Pb3HfMn2O9 (P-3m1, no. 164); r²SCAN; mh* (harmonic average over directions) 0.586 m₀; highest spin magnetic moment among all atomic sites 2.723 Bohr magnetons
Li10Zn4O9 (P4_2/nmc, no. 137), +1.5% biaxial strain in the (001) plane, other dimensions held; SG4; mh* (harmonic average over directions) 1.652 m₀